In2Zr3Hf (P-3m1) by DFT-PBEsol -> bulk modulus B 110 GPa